First-principles data

Q: What does r2SCAN meta-GGA give for Zr8Ta (No. 139)?
A: The field gradient Vzz (Ta) is 0.55 ×10²¹ V/m², the field gradient's asymmetry (Ta) is 0.00, the quadrupole coupling size (Ta) is 42.3 MHz and the highest NQR line (Ta) is 9.06 MHz.

Task: estimate the r2SCAN meta-GGA result for Cr2Ni6Ir (No. 69).
Answer: field gradient Vzz (Cr) 0.70 ×10²¹ V/m², field gradient's asymmetry (Cr) 0.39, quadrupole coupling size (Cr) 2.54 MHz and highest NQR line (Cr) 1.30 MHz